Calculated properties

NiCp adsorbed on Al/Ni-terminated NiAl(110) precovered with 0.6 Ni(Cp) per nm², simulation cell of 1.64 nm² in the surface plane; r²SCAN+rVV10//rev-vdW-DF2 (remark: the same calculation in rev-vdW-DF2 missed its lab check on clean surfaces; the clean surface's cell may differ in width); change in adsorption energy from the clean surface (positive if weaker): 0.06 eV
reaction N(CH3)2* + N2H4* → HN(CH3)2* + NH2NH* on N-terminated ε-TaN(10-11); r²SCAN+rVV10//rev-vdW-DF2 (remark: not checked against measurements); reaction energy (each species adsorbed separately): -0.60 eV
B3-type Al0.75Sc0.25N with Lu at 8.33% cation-site occupancy, cell and ions relaxed to zero stress, single Al32Sc12Lu4N48 SQS cell; DFT-PBEsol (remark: not checked against measurements); energy relative to the wurtzite phase: 111.2 meV per formula unit
gas-phase dissociation AlMe2(GeH3)⁺ → AlMe2 + GeH3⁺; ωB97M-V//ωB97X-D3(BJ) (remark: not checked against measurements); dissociation energy at 0 K: 2.63 eV
amorphous Al2O3 with 7.2 OH/nm², trimethylgallium adsorbed on a full inhibitor layer of aniline (bound by aniline + OH* → C6H6N* + H2O; 4.5 per nm²), lateral cell area: 1.11 nm²; transition-state theory on HSE06-D3(BJ)//r²SCAN+rVV10 (remark: not checked against measurements; one patch of a glass that a learned potential made; the slab has a lower form; with estimated vibrations); log10 of the rate constant of molecular desorption in s⁻¹ (150 °C): 12.2; log10 of the rate constant of molecular desorption in s⁻¹ (250 °C): 12.9
amorphous Al2O3 film on amorphous In3GaZn2O8, O vacancy (charge 0; 0.1 Å into the amorphous In3GaZn2O8 from the interface; nearest its centre are In at 1.6 Å, Ga at 1.8 Å and Al at 2.1 Å) in a stack; PBEsol on HSE06 geometries (remark: atoms' shifts narrowly missed their lab check; one small model of the interface; not converged with the cell's size); initial-state Ga 2p binding-energy shift caused by the defect (one atom 3.4 Å from the defect's centre): 0.05 eV; initial-state In 3d binding-energy shift caused by the defect (one atom 3.5 Å from the defect's centre): -0.02 eV; initial-state O 1s binding-energy shift caused by the defect (one atom 3.6 Å from the defect's centre, the lower in value of 2 sorts there): -0.09 eV; initial-state O 1s binding-energy shift caused by the defect (one atom 3.6 Å from the defect's centre, the higher in value of 2 sorts there): 0.00 eV; initial-state Al 2p binding-energy shift caused by the defect (one atom 3.7 Å from the defect's centre): 0.04 eV
the reaction SiFN(CH3)2* → SiN(CH3)2* + F* on Si-terminated NiSi2(111); rev-vdW-DF2 (remark: this method missed its lab check); activation barrier from the adsorbed reactant: 1.00 eV
gaseous RhHI2; ωB97M-V//PBE0-D3(BJ) (remark: a ground state's spin is unsure); energy of the triplet relative to the singlet: 20.7 kJ/mol